Computed values

| Compound | Space group | Case | Functional | Nearest-neighbor Nb–O distance [angstrom] | Bond-stretching force constant k between Nb and its nearest O neighbor [eV/Å²] | Nb–O distance (2nd to 3rd nearest O atoms) [angstrom] | Nb–O stretching force constant for the 2nd to 3rd nearest O atoms [eV/Å²] | Separation between niobium and its 4th closest neighboring oxygen atom [angstrom] | Bond-stretching force constant k between Nb and its 4th closest O atom [eV/Å²] |
|---|---|---|---|---|---|---|---|---|---|
| β-Ga2O3 | C2/m | niobium substitutional on gallium, octahedral Ga site, charge +1, 1 unpaired electron | r²SCAN | 1.97 | 10.3 | 2.01 | 10.5 | 2.05 | 5.9 |